DFT results

formula, space group, theory, remark, energy of mixing from HfTi2Se6 and HfTi2Te6 in the P-31c structure [meV/atom]
Ti₂HfTe₂Se₄, C2/c, MACE-MPA-0 (machine-learned potential), doubtful: it includes the strain energy of another functional's geometry, -10.28